Within RPBE//rev-vdW-DF2, the bimolecular surface reaction of MoO2Cl2 and BH2 adsorbates to MoO2Cl and BH2Cl adsorbates on the (110) face of molybdenum (remark: no saddle was found on the path) is found to have a forward barrier on the proposed reaction coordinate, measured from the reactants adsorbed apart from each other of 0.97 eV.